Task: estimate the DFT-r2SCAN result for Rh on Ge's site in diamond-cubic Ge [Fd-3m] (at the measured lattice, charge -1) (remark: such values missed their lab check; one k-point can split like atoms by about 0.3 eV).
Answer: Ge 2p BE(defective) − BE(pristine), initial state only, 2-atom mean for the lower-valued of 2 kinds of site at 4.1 Å from the defect centre -0.31 eV, initial-state Ge 2p core-level binding energy shift relative to the pristine crystal, averaged over 2 atoms at 4.1 Å from the defect center (higher value of 2 inequivalent site types at that distance) -0.21 eV and initial-state Ge 2p BE shift vs. the perfect crystal (avg. of 2 atoms, 4.2 Å from defect center) -0.45 eV

Q: What does DFT-r2SCAN give for the Ge vacancy in α-quartz GeO$_{2}$ [P3$_{1}$21] (q = -2) (remark: such values missed their lab check)?
A: The Ge 2p binding energy shift relative to defect-free bulk in the initial-state approximation (single atom 3.1 Å from the defect centre) is -1.62 eV, the Ge 2p binding energy shift relative to defect-free bulk in the initial-state approximation (single atom 3.2 Å from the defect centre) is -0.58 eV, the initial-state O 1s core-level binding energy shift relative to pristine bulk for an atom 3.7 Å from the defect center (3rd highest value among 3 inequivalent site types at that distance) is -1.45 eV, the initial-state ΔE$_{B}$(O 1s) w.r.t. perfect crystal (one atom at r = 3.7 Å from defect center, 2nd highest value of 3 site types at this r) is -0.91 eV, the initial-state O 1s core-level binding-energy shift relative to the perfect crystal (single atom 3.7 Å from the defect center, highest value among 3 inequivalent sites at that distance) is -0.79 eV and the O 1s binding energy shift relative to defect-free bulk in the initial-state approximation (single atom 3.8 Å from the defect centre) is -1.02 eV.

Task: estimate the DFT-r2SCAN result for interstitial B in zinc-blende SiGe [F-43m] (an ordered alloy, charge -1) (remark: such values missed their lab check; one k-point can split like atoms by about 0.3 eV).
Answer: Ge 2p binding energy shift relative to defect-free bulk in the initial-state approximation (single atom 1.0 Å from the defect centre) -0.53 eV, initial-state Ge 2p BE shift vs. the perfect crystal (avg. of 2 atoms, 3.4 Å from defect center) -0.21 eV, initial-state Ge 2p BE shift vs. the perfect crystal (avg. of 2 atoms, 3.7 Å from defect center) -0.11 eV, Ge 2p binding energy shift relative to defect-free bulk in the initial-state approximation (single atom 3.9 Å from the defect centre) -0.17 eV, initial-state Ge 2p core-level binding-energy shift relative to the perfect crystal (single atom 4.2 Å from the defect center, lower value of the 2 inequivalent sites at that distance) -0.55 eV and Ge 2p BE shift vs. defect-free bulk in the initial-state approximation (single atom 4.2 Å from the defect centre, higher-valued of 2 environments at this distance) -0.36 eV